Computed values

Calculations on Ta₂Mn₃Al (P4/mmm) with PET-OMat-S (machine-learned potential) (remark: without LO-TO splitting) yield a top optical phonon of 327 cm⁻¹. Calculations on TiZnBi (I4/mmm) with PET-MAD-S 1.6 (machine-learned potential) (remark: without LO-TO splitting) yield a top optical phonon of 253 cm⁻¹. Calculations on Pd₄Cd₃ (R3̄) with GGA-PBEsol (remark: without LO-TO splitting) yield a top optical phonon of 187 cm⁻¹. With PET-MAD-S 1.6+D3(BJ) (machine-learned potential), we obtain for ZrSO (Pnma) (remark: without LO-TO splitting) a top optical phonon of 594 cm⁻¹. Calculations on MnCo₄Ge₆ (I4̄2m) with SevenNet-l3i5 (machine-learned potential) (remark: without LO-TO splitting) yield a top optical phonon of 337 cm⁻¹. Calculations on La₂Al₄Si₄ON (P4/mmm) with MACE-MPA-0 (machine-learned potential) (remark: doubtful: it relaxed to a cell whose proportions differ from the given one's by over 8%; without LO-TO splitting) yield a top optical phonon of 1273 cm⁻¹. Calculations on CsCl-type TaMo (constrained to the MoW lattice) with HSE12s (remark: without LO-TO splitting) yield a top optical phonon of 257 cm⁻¹. With HSEsol+SOC, we obtain for Ca₃MgO (Pm3̄m) (remark: without LO-TO splitting) a top optical phonon of 266 cm⁻¹. Calculations on Be₂Hg₃SSe₄ (I4̄m2) with r²SCAN (remark: without LO-TO splitting) yield a top optical phonon of 503 cm⁻¹. Calculations on Ag5Cu3 (Amm2) with PET-OMAD-S (machine-learned potential) (remark: without LO-TO splitting) yield a top optical phonon of 217 cm⁻¹. With SevenNet-l3i5 (machine-learned potential), we obtain for MnPtCo₂ (P4/mmm) (remark: without LO-TO splitting) a top optical phonon of 232 cm⁻¹. Calculations on LaMgGa4 (P6/mmm) with PET-OMAD-S (machine-learned potential) (remark: without LO-TO splitting) yield a top optical phonon of 208 cm⁻¹. Calculations on C₁₄H₁₀Cl₄FeO₂S₇ (P1̄) (at 4 gigapascals) with MACE-MPA-0+D3(BJ) (machine-learned potential) (remark: without LO-TO splitting) yield a top optical phonon of 3137 cm⁻¹. With r²SCAN, we obtain for CsScH₂P₂O₈ (P2₁/c) (under uniaxial strain of +1.5% in the [100] direction) (remark: without LO-TO splitting) a top optical phonon of 3628 cm⁻¹. With EAM (force field), we obtain for Co2Ag2Cu (I4mm) (remark: without LO-TO splitting) a top optical phonon of 262 cm⁻¹. With EAM (force field), we obtain for Au₅Cu₃ (P4/mmm) (remark: without LO-TO splitting) a top optical phonon of 189 cm⁻¹. With PET-OMat-S (machine-learned potential), we obtain for Mo₂FeTe₄ (P1̄) (remark: without LO-TO splitting) a top optical phonon of 295 cm⁻¹. Calculations on CoCu₅ (P2/m) with SevenNet-l3i5 (machine-learned potential) (remark: without LO-TO splitting) yield a top optical phonon of 290 cm⁻¹. With GGA-PBEsol, we obtain for Mg4La4BiAs3O2 (Amm2) (remark: without LO-TO splitting) a top optical phonon of 358 cm⁻¹. With PET-OMat-S (machine-learned potential), we obtain for an atomically thin sheet of titanium diselenide (remark: without LO-TO splitting) a top optical phonon of 300 cm⁻¹. With SevenNet-l3i5 (machine-learned potential), we obtain for Nb₂TiTa₂C₅ (R3m) (remark: without LO-TO splitting) a top optical phonon of 647 cm⁻¹. Calculations on LaPdAl5 (P4/mmm) with vdW-DF3-opt1 (remark: without LO-TO splitting) yield a top optical phonon of 322 cm⁻¹. With PET-OMAD-S (machine-learned potential), we obtain for Pd₂AuAl (P4/mmm) (remark: without LO-TO splitting) a top optical phonon of 318 cm⁻¹. With GGA-PBEsol, we obtain for RhFe₃ (Pmmn) (remark: doubtful; without LO-TO splitting) a top optical phonon of 308 cm⁻¹.